## Rb₄La₂BiSbF₁₆ (P1)
a switching path (energies and Berry phases in PBEsol) results
intrinsic coercive electric field Ec: 19.4 MV/cm

## NaTaMoO₆ (P1)
a switching path (energies and Berry phases in r2SCAN+U) results
intrinsic coercive electric field Ec: 5.1 MV/cm

## CuNbO3 (R3c)
a switching path (energies and Berry phases in r2SCAN) results
intrinsic coercive electric field Ec: 1.0 MV/cm

## K₃Bi₃Ti₄V₂O₁₈ (P2)
a switching path (energies and Berry phases in r2SCAN) results
intrinsic coercive electric field Ec: 15.2 MV/cm

## Rb₃Bi₂SbF₁₂ (Pna2₁)
a switching path (energies and Berry phases in r2SCAN) results
intrinsic coercive electric field Ec: 15.1 MV/cm

## Bi₆Mo₂TeO₁₈ (Pc)
a switching path (energies and Berry phases in r2SCAN) results
intrinsic coercive electric field Ec: 17.8 MV/cm

## α-SbO₂
a switching path (energies and Berry phases in r2SCAN) results
intrinsic coercive electric field Ec: 10.4 MV/cm

## MoSb₂O₆ (Aea2)
a switching path (energies and Berry phases in r2SCAN) results
intrinsic coercive electric field Ec: 12.9 MV/cm

## ZnMnTi₂O₆ (R3)
a switching path (energies and Berry phases in r2SCAN+U) results
intrinsic coercive electric field Ec: 170.8 MV/cm

## CaZn₃O₄ (Pmn2₁)
a switching path (energies and Berry phases in r2SCAN) results
intrinsic coercive electric field Ec: 10.8 MV/cm

## InMoO₃ (R3c)
a switching path (energies and Berry phases in r2SCAN+U) results
intrinsic coercive electric field Ec: 28.8 MV/cm

## CoTiO₃ (R3c)
a switching path (energies and Berry phases in r2SCAN) results
intrinsic coercive electric field Ec: 21.2 MV/cm

## K₄CuIn₅Se₁₀ (Cc)
a switching path (energies and Berry phases in r2SCAN+rVV10) results
intrinsic coercive electric field Ec: 22.8 MV/cm

## KTi₂SbO₆ (Pma2)
a switching path (energies and Berry phases in r2SCAN) results
intrinsic coercive electric field Ec: 12.4 MV/cm

## AlN
a switching path (energies and Berry phases in r2SCAN) results
intrinsic coercive electric field Ec: 37.7 MV/cm

## Bi2FeScO6 (P21)
a switching path (energies and Berry phases in r2SCAN+U) results
intrinsic coercive electric field Ec: 6.5 MV/cm

## Bi2Ge4Se7 (Cm)
a switching path (energies and Berry phases in r2SCAN+D4) results
intrinsic coercive electric field Ec: 5.0 MV/cm

## Bi₂Ge₃Se₆ (Cm)
a switching path (energies and Berry phases in r2SCAN+D4) results
intrinsic coercive electric field Ec: 3.4 MV/cm